[LDA] CdNi4Sb in C2/m, No. 12 (remark: doubtful): density of states within about 0.2 eV of the Fermi level = 0.723 states/eV per atom